DFT results

The neutral point defect $\mathrm{As_{Fe}}$ in SrFe$_{2}$As$_{2}$ in I4/mmm (simulation box of 25 atoms) was studied in DFT (PBEsol), where its mean outward NN displacement Δr around the defect equals 0.283 Å and its displacement d$_{max}$ of the most displaced host atom equals 0.285 Å.
Within r²SCAN+rVV10, the neutral point defect $\mathrm{Ge_{Bi}}$ (site 2 of 2) in GeBi$_{2}$Te$_{4}$ in R3m (simulation box of 28 atoms) is found to have a mean outward NN displacement Δr around the defect of -0.096 Å and a displacement d$_{max}$ of the most displaced host atom of 0.258 Å.
The neutral point defect $\mathrm{v_{Co}}$ in CoPt$_{2}$NiAl$_{4}$ in Amm2 (biaxial ε$_{∥}$ = +1.5%, (001) plane in the ordered lattice's basis, cell size 32 atoms) was studied in DFT (PBEsol), where its mean outward NN displacement Δr around the defect equals -0.002 Å and its displacement d$_{max}$ of the most displaced host atom equals 0.052 Å.
Within r2SCAN meta-GGA, the neutral point defect $\mathrm{v_{Mg}}$ in ordered Mg$_{0.2}$Zn$_{0.8}$O in R-3m (simulation box of 40 atoms) is found to have a mean outward NN displacement Δr around the defect of 0.148 Å and a displacement d$_{max}$ of the most displaced host atom of 0.151 Å.
Within PBE+D3(BJ), the neutral point defect $\mathrm{v_{S}}$ (site 2 of 2) in WMoS$_{2}$Te$_{2}$ in Pmn2$_{1}$ (simulation box of 24 atoms) is found to have a mean outward NN displacement Δr around the defect of 0.077 Å and a displacement d$_{max}$ of the most displaced host atom of 0.120 Å.
The neutral point defect $\mathrm{v_{Cr}}$ in CrSBr in Pmmn (simulation box of 36 atoms) was studied in r²SCAN+rVV10, where its mean outward NN displacement Δr around the defect equals 0.087 Å and its displacement d$_{max}$ of the most displaced host atom equals 0.233 Å.
Within DFT (PBEsol), a neutral Ba vacancy in Ba2FeNbO6 in P4/mmm (30-atom cell) (remark: not the ground state) is found to have a mean outward NN displacement Δr around the defect of 0.041 Å and a displacement d$_{max}$ of the most displaced host atom of 0.278 Å.
Within DFT (PBEsol), the neutral point defect $\mathrm{P_{Ga}}$ (next to 3 As and 1 P) in Ga$_{3}$AlP$_{2}$As$_{2}$ in R3m (simulation box of 32 atoms) is found to have a mean outward NN displacement Δr around the defect of 0.006 Å and a displacement d$_{max}$ of the most displaced host atom of 0.095 Å.